Calculated properties

Q: What does r2SCAN meta-GGA give for La3CoSb4Te2 (P21/m)?
A: The crystal density is 7.00 g/cm³, the E_hull (compound itself excluded from the hull) is 35 meV/atom, the cohesive energy Ec is 4.31 eV per atom and the electronic DOS g(EF) is 0.25 per eV per atom.

Q: What does r²SCAN+U give for FeCrO3 (R3c)?
A: The crystal density is 5.22 g/cm³ and the E_hull (compound itself excluded from the hull) is 8 meV/atom.
Experiment gives FeCrO3 (R-3c) a density of 5 g/cm³.

Q: What does r2SCAN meta-GGA give for Tl₄CdTe₃ (I4/mcm)?
A: The calculated energy gap is 0.00 eV.

Task: estimate the r2SCAN meta-GGA result for HgAu₂Ti₄N₃ (R3̄m).
Answer: bulk elastic modulus 161 GPa